Calculated properties

[transition-state theory on r2SCAN on r2SCAN+rVV10 geometries] threefold-coordinated (sp²) amorphous BN, one N2 molecule (remark: not checked against measurements; the glass is a bond-switching model; for the intact gas, which may also react with the glass; may be too low, as a cell with no path isn't counted; uncertain by an order of magnitude or more; a real film may be far more permeable): dilute-gas permeability at 25 °C (log10 of the value in mol/(m s Pa), median of 3 cells) = -48.7, dilute-gas permeability at 200 °C (log10 of the value in mol/(m s Pa), median of 3 cells) = -36.4, dilute-gas permeability at 400 °C (log10 of the value in mol/(m s Pa), median of 3 cells) = -30.2
[transition-state theory on r2SCAN+rVV10] organosilicate glass (SiCOH) with one methyl group to each Si (modelled as Si22C22O33H66), one NH3 molecule (remark: not checked against measurements; the glass is a bond-switching model; uncertain by an order of magnitude or more; a real film may be far more permeable; in some cells what the saddle joins is unconfirmed, or the barrier is only a lower bound for its path, or a lower path may be missing, or one of the path's saddles is unconfirmed, so the barrier may be too low, or the top is approximate, as no saddle converged, or the gas only turns or shifts at the saddle): dilute-gas permeability at 25 °C (log10 of the value in mol/(m s Pa), median of 5 cells) = -15.5, dilute-gas permeability at 200 °C (log10 of the value in mol/(m s Pa), median of 5 cells) = -15.3, dilute-gas permeability at 400 °C (log10 of the value in mol/(m s Pa), median of 5 cells) = -15.1
[transition-state theory on r2SCAN+rVV10] amorphous carbon hydrogenated to 36 at.% H (model composition C96H54), one CH4 molecule, at the bottleneck of one simulation cell, centered 1.65 Å from the nearest atom of the unperturbed glass, shortest guest–host contact H···H 1.74 Å (remark: not checked against measurements; the glass is a bond-switching model; uncertain by an order of magnitude or more; a real film may be far more permeable): base-10 logarithm of the gas permeability of that cell in mol/(m·s·Pa) at 25 °C in the dilute limit = -53.4, base-10 logarithm of the gas permeability of that cell in mol/(m·s·Pa) at 200 °C in the dilute limit = -39.4, base-10 logarithm of the gas permeability of that cell in mol/(m·s·Pa) at 400 °C in the dilute limit = -32.2
[transition-state theory on r2SCAN+rVV10] a-SiO2 with OH:Si = 1:6 (Si36O75H6 cell), one triplet O2 molecule, at the migration bottleneck of one glass model, centred 0.63 Å from the nearest atom before gas insertion, tightest contact 1.97 Å from guest O to host H (remark: not checked against measurements; the glass is a bond-switching model; the search can miss sites where the gas takes an electron or reacts; uncertain by an order of magnitude or more; a real film may be far more permeable): base-10 logarithm of the gas permeability of that cell in mol/(m·s·Pa) at 25 °C in the dilute limit = -26.8, base-10 logarithm of the gas permeability of that cell in mol/(m·s·Pa) at 200 °C in the dilute limit = -22.3, base-10 logarithm of the gas permeability of that cell in mol/(m·s·Pa) at 400 °C in the dilute limit = -19.9
[transition-state theory on r2SCAN+rVV10] borophosphosilicate glass with a 3:2:14 molar ratio of boron to phosphorus to silicon (model composition Si28B6P4O75), one CH4 molecule, at the diffusion bottleneck of one supercell, ring containing 5 Si, 1 B, 1 P and 7 O, centred 1.93 Å from the nearest atom of the undistorted network, closest approach H···O 2.10 Å (remark: not checked against measurements; the glass is a bond-switching model; uncertain by an order of magnitude or more; a real film may be far more permeable): base-10 logarithm of the gas permeability of that cell in mol/(m·s·Pa) at 25 °C in the dilute limit = -38.5, base-10 logarithm of the gas permeability of that cell in mol/(m·s·Pa) at 200 °C in the dilute limit = -29.8, base-10 logarithm of the gas permeability of that cell in mol/(m·s·Pa) at 400 °C in the dilute limit = -25.3, base-10 logarithm of the gas permeability of that cell in mol/(m·s·Pa) at 900 °C in the dilute limit = -20.7
[transition-state theory on r2SCAN+rVV10] densified amorphous SiO2 network, one CH4 molecule, diffusion bottleneck of a single cell, in an Si8O8 ring, centered 1.65 Å from the closest atom of the guest-free glass, closest contact d(H–O) = 1.94 Å (remark: not checked against measurements; the glass is a bond-switching model; uncertain by an order of magnitude or more; a real film may be far more permeable): base-10 logarithm of the gas permeability of that cell in mol/(m·s·Pa) at 25 °C in the dilute limit = -60.2, base-10 logarithm of the gas permeability of that cell in mol/(m·s·Pa) at 200 °C in the dilute limit = -43.8, base-10 logarithm of the gas permeability of that cell in mol/(m·s·Pa) at 400 °C in the dilute limit = -35.4, base-10 logarithm of the gas permeability of that cell in mol/(m·s·Pa) at 900 °C in the dilute limit = -26.8
[transition-state theory on PBE0-D3(BJ) on r2SCAN+rVV10 geometries] amorphous organosilica (SiCOH) with a quarter of its siloxane linkages replaced by Si-CH2-Si (represented by Si32C16O48H32), one H2O molecule (remark: not checked against measurements; the glass is a bond-switching model; uncertain by an order of magnitude or more; a real film may be far more permeable): dilute-gas permeability at 200 °C (log10 of the value in mol/(m s Pa), median of 5 cells) = -16.4, dilute-gas permeability at 400 °C (log10 of the value in mol/(m s Pa), median of 5 cells) = -15.9
[transition-state theory on r2SCAN+rVV10] vitreous Si4O5N2, one H2O molecule, at the bottleneck of one simulation cell, within a ring of 8 Si, 4 N and 4 O, centered 1.59 Å from the nearest atom of the unperturbed glass, shortest contact H···O 1.38 Å (remark: not checked against measurements; a learned potential made the glass; may hold only below about 10^2 Pa; for the intact gas, which may also react with the glass; uncertain by an order of magnitude or more; a real film may be far more permeable): base-10 logarithm of the gas permeability of that cell in mol/(m·s·Pa) at 25 °C in the dilute limit = -33.0
[transition-state theory on r2SCAN+rVV10] hydrogenated amorphous silicon, with 10% H (modelled as H12Si108), one N2 molecule, at one cell's bottleneck, in a ring of 11 Si atoms, centred 1.28 Å from the nearest atom of the undisturbed glass, closest contact N to H 2.22 Å (remark: not checked against measurements; a learned potential made the glass; for the intact gas, which may also react with the glass; the gas is partly an ion, which semilocal DFT favours; uncertain by an order of magnitude or more; a real film may be far more permeable): base-10 logarithm of the gas permeability of that cell in mol/(m·s·Pa) at 25 °C in the dilute limit = -59.5, base-10 logarithm of the gas permeability of that cell in mol/(m·s·Pa) at 200 °C in the dilute limit = -43.2, base-10 logarithm of the gas permeability of that cell in mol/(m·s·Pa) at 400 °C in the dilute limit = -35.0
[transition-state theory on r2SCAN+rVV10] low-k organosilicate glass (SiCOH) with a 2:3 CH3:Si ratio (Si27C18O45H54 supercell), one He atom, at the migration bottleneck of one glass model, centred 2.26 Å from the nearest atom before gas insertion, tightest contact 2.45 Å from guest He to host H (remark: not checked against measurements; the glass is a bond-switching model; what the saddle joins is unconfirmed; the barrier is only a lower bound for its path; uncertain by an order of magnitude or more; a real film may be far more permeable): base-10 logarithm of the gas permeability of that cell in mol/(m·s·Pa) at 25 °C in the dilute limit = -13.1, base-10 logarithm of the gas permeability of that cell in mol/(m·s·Pa) at 200 °C in the dilute limit = -12.8, base-10 logarithm of the gas permeability of that cell in mol/(m·s·Pa) at 400 °C in the dilute limit = -12.6
[transition-state theory on rev-vdW-DF2 on r2SCAN+rVV10 geometries] Si32P4O74 supercell representing PSG with Si/P = 8, one NH3 molecule (remark: not checked against measurements; the glass is a bond-switching model; may hold only below about 10^3 Pa; uncertain by an order of magnitude or more; a real film may be far more permeable; in some cells a lower path may be missing): dilute-gas permeability at 25 °C (log10 of the value in mol/(m s Pa), median of 5 cells) = -22.0
[transition-state theory on r2SCAN+rVV10] hydrogenated amorphous silicon carbonitride (SiCN:H) with 39% H (modelled as Si36N22C28H54), one He atom, at one cell's bottleneck, centred 1.96 Å from the nearest atom of the undisturbed glass, closest contact He to H 2.09 Å (remark: not checked against measurements; the glass is a bond-switching model; uncertain by an order of magnitude or more; a real film may be far more permeable): base-10 logarithm of the gas permeability of that cell in mol/(m·s·Pa) at 25 °C in the dilute limit = -14.8, base-10 logarithm of the gas permeability of that cell in mol/(m·s·Pa) at 200 °C in the dilute limit = -14.1, base-10 logarithm of the gas permeability of that cell in mol/(m·s·Pa) at 400 °C in the dilute limit = -13.7
[transition-state theory on r2SCAN+rVV10] vitreous MgSiO3, one H2 molecule (remark: not checked against measurements; a learned potential made the glass; uncertain by an order of magnitude or more; a real film may be far more permeable; in some cells counted from a lower form of the glass, or a lower path may be missing): dilute-gas permeability at 25 °C (log10 of the value in mol/(m s Pa), median of 5 cells) = -37.8, dilute-gas permeability at 200 °C (log10 of the value in mol/(m s Pa), median of 5 cells) = -28.8, dilute-gas permeability at 400 °C (log10 of the value in mol/(m s Pa), median of 5 cells) = -24.3, dilute-gas permeability at 900 °C (log10 of the value in mol/(m s Pa), median of 5 cells) = -19.6
[transition-state theory on PBE0-D3(BJ) on r2SCAN+rVV10 geometries] hydrogen-free a-SiOC containing 9 at.% carbon (Si42C10O64 cell), one N2 molecule (remark: not checked against measurements; the glass is a bond-switching model; for the intact gas, which may also react with the glass; uncertain by an order of magnitude or more; a real film may be far more permeable; in some cells the top is approximate, as no saddle converged): dilute-gas permeability at 25 °C (log10 of the value in mol/(m s Pa), median of 5 cells) = -26.4, dilute-gas permeability at 200 °C (log10 of the value in mol/(m s Pa), median of 5 cells) = -22.2, dilute-gas permeability at 400 °C (log10 of the value in mol/(m s Pa), median of 5 cells) = -20.0, dilute-gas permeability at 900 °C (log10 of the value in mol/(m s Pa), median of 5 cells) = -17.6
[transition-state theory on rev-vdW-DF2 on r2SCAN+rVV10 geometries] amorphous Si36F8O68 representing fluorosilicate glass (SiOF) with 7 at.% F, one NH3 molecule (remark: not checked against measurements; the glass is a bond-switching model; may hold only below about 10^5 Pa; uncertain by an order of magnitude or more; a real film may be far more permeable; in some cells a lower path may be missing): dilute-gas permeability at 25 °C (log10 of the value in mol/(m s Pa), median of 5 cells) = -21.5
[transition-state theory on r2SCAN+rVV10] organosilicate glass (SiCOH) with one methyl group to three Si (modelled as Si30C10O55H30), one Xe atom, at one cell's bottleneck, centred 2.05 Å from the nearest atom of the undisturbed glass, closest contact Xe to H 2.82 Å (remark: not checked against measurements; the glass is a bond-switching model; uncertain by an order of magnitude or more; a real film may be far more permeable): base-10 logarithm of the gas permeability of that cell in mol/(m·s·Pa) at 25 °C in the dilute limit = -27.8, base-10 logarithm of the gas permeability of that cell in mol/(m·s·Pa) at 200 °C in the dilute limit = -22.8, base-10 logarithm of the gas permeability of that cell in mol/(m·s·Pa) at 400 °C in the dilute limit = -20.3
[transition-state theory on r2SCAN+rVV10] vitreous HfO2, one Ar atom, diffusion bottleneck of a single cell, in an Hf5O5 ring, centered 1.43 Å from the closest atom of the guest-free glass, closest contact d(Ar–O) = 2.46 Å (remark: not checked against measurements; a learned potential made the glass; bonds of the glass change; uncertain by an order of magnitude or more; a real film may be far more permeable): base-10 logarithm of the gas permeability of that cell in mol/(m·s·Pa) at 25 °C in the dilute limit = -102.2, base-10 logarithm of the gas permeability of that cell in mol/(m·s·Pa) at 200 °C in the dilute limit = -69.7, base-10 logarithm of the gas permeability of that cell in mol/(m·s·Pa) at 400 °C in the dilute limit = -53.3
[transition-state theory on r2SCAN+rVV10] vitreous HfSiO4, one N2 molecule, at the bottleneck of one simulation cell, within a ring of 2 Hf, 6 Si and 8 O, centered 1.5 Å from the nearest atom of the unperturbed glass, shortest contact N···O 2.46 Å (remark: not checked against measurements; a learned potential made the glass; bonds of the glass change; uncertain by an order of magnitude or more; a real film may be far more permeable): base-10 logarithm of the gas permeability of that cell in mol/(m·s·Pa) at 25 °C in the dilute limit = -34.3, base-10 logarithm of the gas permeability of that cell in mol/(m·s·Pa) at 200 °C in the dilute limit = -27.1, base-10 logarithm of the gas permeability of that cell in mol/(m·s·Pa) at 400 °C in the dilute limit = -23.4, base-10 logarithm of the gas permeability of that cell in mol/(m·s·Pa) at 900 °C in the dilute limit = -19.5
[transition-state theory on r2SCAN+rVV10] vitreous TiSi2O6, one H2 molecule, at the bottleneck of one simulation cell, within a ring of 3 Ti, 4 Si and 7 O, centered 2.05 Å from the nearest atom of the unperturbed glass, shortest contact H···O 2.15 Å (remark: not checked against measurements; a learned potential made the glass; uncertain by an order of magnitude or more; a real film may be far more permeable): base-10 logarithm of the gas permeability of that cell in mol/(m·s·Pa) at 25 °C in the dilute limit = -20.4, base-10 logarithm of the gas permeability of that cell in mol/(m·s·Pa) at 200 °C in the dilute limit = -17.6, base-10 logarithm of the gas permeability of that cell in mol/(m·s·Pa) at 400 °C in the dilute limit = -16.2, base-10 logarithm of the gas permeability of that cell in mol/(m·s·Pa) at 900 °C in the dilute limit = -14.7
[transition-state theory on r2SCAN on r2SCAN+rVV10 geometries] vitreous Al2SiO5, one triplet O2 molecule (remark: not checked against measurements; a learned potential made the glass; the search can miss sites where the gas takes an electron or reacts; uncertain by an order of magnitude or more; a real film may be far more permeable): dilute-gas permeability at 25 °C (log10 of the value in mol/(m s Pa), median of 5 cells) = -61.9, dilute-gas permeability at 200 °C (log10 of the value in mol/(m s Pa), median of 5 cells) = -44.8, dilute-gas permeability at 400 °C (log10 of the value in mol/(m s Pa), median of 5 cells) = -36.1, dilute-gas permeability at 900 °C (log10 of the value in mol/(m s Pa), median of 5 cells) = -27.2
[transition-state theory on r2SCAN+rVV10] vitreous AlN, one Ne atom, passing through the bottleneck of one cell (ring of 4 Al and 4 N), centred 1.85 Å from the nearest atom of the undeformed glass, tightest contact Ne to Al at 1.99 Å (remark: not checked against measurements; a learned potential made the glass; bonds of the glass change; uncertain by an order of magnitude or more; a real film may be far more permeable): base-10 logarithm of the gas permeability of that cell in mol/(m·s·Pa) at 25 °C in the dilute limit = -82.8, base-10 logarithm of the gas permeability of that cell in mol/(m·s·Pa) at 200 °C in the dilute limit = -57.5, base-10 logarithm of the gas permeability of that cell in mol/(m·s·Pa) at 400 °C in the dilute limit = -44.7
[transition-state theory on r2SCAN+rVV10] amorphous hydrogenated silicon carbonitride (a-SiCN:H) containing 21 at.% hydrogen (Si46N32C26H28 model), one N2 molecule (remark: not checked against measurements; the glass is a bond-switching model; for the intact gas, which may also react with the glass; may be too low, as a cell with no path isn't counted; uncertain by an order of magnitude or more; a real film may be far more permeable; in some cells the gas only turns or shifts at the saddle, or the gas is partly an ion, which semilocal DFT favours, or the top is approximate, as no saddle converged): dilute-gas permeability at 25 °C (log10 of the value in mol/(m s Pa), median of 4 cells) = -50.5, dilute-gas permeability at 200 °C (log10 of the value in mol/(m s Pa), median of 4 cells) = -37.6, dilute-gas permeability at 400 °C (log10 of the value in mol/(m s Pa), median of 4 cells) = -30.9
[transition-state theory on r2SCAN on r2SCAN+rVV10 geometries] vitreous ZrSiO4, one He atom (remark: the same calculation in r2SCAN+rVV10 missed its lab check on average over such films; a learned potential made the glass; uncertain by an order of magnitude or more; a real film may be far more permeable): dilute-gas permeability at 25 °C (log10 of the value in mol/(m s Pa), median of 5 cells) = -26.3, dilute-gas permeability at 200 °C (log10 of the value in mol/(m s Pa), median of 5 cells) = -21.4, dilute-gas permeability at 400 °C (log10 of the value in mol/(m s Pa), median of 5 cells) = -19.0, dilute-gas permeability at 900 °C (log10 of the value in mol/(m s Pa), median of 5 cells) = -16.6
[transition-state theory on rev-vdW-DF2 on r2SCAN+rVV10 geometries] H-containing amorphous SiOCN (11 at.% H, simulated as Si40O40N18C10H14), one Xe atom (remark: not checked against measurements; the glass is a bond-switching model; uncertain by an order of magnitude or more; a real film may be far more permeable): dilute-gas permeability at 200 °C (log10 of the value in mol/(m s Pa), median of 5 cells) = -41.4, dilute-gas permeability at 400 °C (log10 of the value in mol/(m s Pa), median of 5 cells) = -33.4